Computed values

SCAN+rVV10 predicts that a neutral Au vacancy (4-fold site) in Ba2Au3Sn4Ge (P-4m2) (30-atom cell) has a DOS within ~0.4 eV of EF of 0.390 states/eV per atom.
WC gives the (100) face of Ru2PtGa3 intermetallic (Cmmm, no. 65) (d_slab = 8.4 Å) a DOS within ~0.2 eV of EF of 0.628 states/eV per atom.
r2SCAN predicts that zinc replacing aluminum (next to 6 Al and 6 Cr) in HfCrAlC (hafnium chromium aluminum carbide) (P-6m2, no. 187) (site fraction 1/8) has a cell parameter a of 3.109 Å, a c-axis lattice parameter of 13.60 Å, an average distance from the dopant site to its 12 nearest neighbors of 2.953 Å and a relative change in volume per atom of 0.226 %.
r2SCAN predicts that phosphorus replacing silicon (site 2 of 4) in Sn2Si2Ge3 (Cm, no. 8) (site fraction 1/12) (remark: doubtful) has a substitution energy E_sub of 0.2 eV.
LDA predicts that Sr2MgP2 (strontium magnesium phosphide) (Cmc2_1, no. 36) (remark: doubtful: it includes the strain energy of another functional's geometry) has a formation energy of -1.1 eV per atom.
HSE12s predicts that the (101) face of LaRhAsF (P4/nmm, no. 129) (d_slab = 10.9 Å) (remark: doubtful: it includes the strain energy of another functional's geometry) has a surface energy of 1.1 J m-2.
LDA gives a neutral tungsten vacancy (next to 6 S) in WSTe (P-6m2, no. 187) (pure-element reservoirs, 24-atom supercell) (remark: doubtful: it includes the strain energy of another functional's geometry) a formation enthalpy of 5.8 eV.
r2SCAN gives TiPtNiZn intermetallic (I-4m2, no. 119) a cell parameter a of 3.849 Å and a c-axis lattice parameter of 7.298 Å.